DFT results

tetragonal LiLuO2 (lithium lutetium oxide) [P-421m, no. 113]
functional: r2SCAN meta-GGA
crystal density: 7.79 g/cm3
cohesive energy E_c: 6.05 eV/atom

orthorhombic BaHfSe3 (barium hafnium selenide) [Pnma, no. 62]
functional: r2SCAN+rVV10
remark: without LO-TO splitting
highest optical phonon frequency at Γ: 256 cm⁻¹

Ba2Pd4Sb2S [P-3m1]
functional: r2SCAN, for the best-conducting or the mean polarisation
energy of the lowest-lying plasmon mode for the most conducting or the mean polarization: 11.49 eV

CsCl-type LiPd [Pm-3m]
functional: r2SCAN meta-GGA
crystal density: 7.26 g/cm3
cohesive energy E_c: 3.23 eV/atom
DOS(E_F): 0.285 per eV per atom

orthorhombic lanthanum rhodate, temperature: 300
functional: r2SCAN meta-GGA
Γ_4ph/Γ_total of heat-carrying phonons at 300 K (r2SCAN, BTE): 7 %
κ-weighted median phonon MFP (r2SCAN, BTE, 300 K): 31.2 nm

K2NbVO6 [Imm2]
functional: r2SCAN meta-GGA
magnetic moment: 0.0 μB/atom

trigonal BaTe2O6 [P312, no. 149]
functional: HSE06 hybrid DFT
calculated minimum direct band gap: 3.74 eV

monoclinic CaNbO3(OH) [Pc, no. 7]
functional: r2SCAN meta-GGA
volume per atom: 11 Å³/atom

orthorhombic MgCuP (magnesium copper phosphide) [Pnma, no. 62]
functional: r2SCAN meta-GGA
volume per atom: 15 Å³/atom

rhombohedral CdSnF6 (cadmium tin fluoride) [R-3, no. 148]
functional: HSE06 hybrid DFT
calculated band-gap energy: 6.2 eV

hexagonal intermetallic NaLiGa4 [P6/mmm, no. 191]
functional: r2SCAN meta-GGA
ΔH_f: -0.2 eV/atom

monoclinic BiAuO2 (bismuth gold oxide) [P21/m, no. 11]
functional: r2SCAN, of the electrons alone, at long wavelengths
n: 2.588
birefringence: 0.185